Computed values

- TlHfS2Cl in P21/m, no. 11: DFT-LDA (remark: doubtful) hole mass (harmonic mean over directions) 1.228 m_e
- ZrTiAg in P4/nmm, (100) surface, 10.4 Å film: SevenNet-l3i5 (machine-learned potential) surface energy 1.3 J/m²
- (10-11)-oriented hcp Ag surface, 8.8 Å thin film: BLYP work function 4.0 eV [observed: Ag (Fm-3m): work function = 4.74 eV]
- La2C2N4ClF in Pm, no. 6: AM05 formation energy -1.6 eV per atom